First-principles data

Crystal	Symmetry	Method	Remark	Formation energy [eV atom⁻¹]
BeAg2SiTe3S	P1, no. 1	PBEsol+D3	doubtful: it includes the strain energy of another functional's geometry	-0.2